Task: estimate the r²SCAN result for O on N's site at the perfect basal screw dislocation in AlN (P6₃mc) (Burgers vector 1/3⟨11-20⟩, line along ⟨11-20⟩, core structure: shuffle set, in the middle of a six-membered ring, one defect per 12.4 Å of line).
Answer: nearest-neighbor distance of O in bulk, q = +1 1.95 angstrom and Löwdin charge of O in the bulk, charge state +1 -0.77 e

Q: What does r²SCAN give for interstitial O at the B core of the 30° Shockley partial in BAs (F4̄3m) (Burgers vector 1/6⟨112⟩, line along ⟨110⟩, glide plane (111), core structure: glide set, with its core atoms paired along the line, one defect per 13.5 Å of line)?
A: The nearest-neighbor distance of O in bulk, q = 0 is 1.38 angstrom, the Löwdin charge of O in the bulk, charge state 0 is -0.59 e and the relaxation volume in the bulk, charge state 0 is 12.5 Å³.